According to r²SCAN, an O atom (bonded to 1 In and 2 Ga; 3.57 Å from the defect) at interstitial H (charge -1; as a hydroxyl; nearest metals Zn at 2.4 Å, Ga at 2.5 Å, Ga at 2.5 Å, In at 2.7 Å and Zn at 3.2 Å) in amorphous InGaZnO4 (remark: not checked against measurements; a learned potential made the glass; metals trap two of the electrons, and in HSE06 such forms are almost never as stable as charge +1; includes a lasting rearrangement of the glass; without the cell's charged background, about 0.2 eV higher per unit of positive charge; with the core hole its sign may differ) has an initial-state O 1s core-level binding energy shift relative to the O average in the defect-free film of -0.05 eV and an initial-state oxygen 1s core-electron binding energy minus that of the same atom without the defect of 0.03 eV.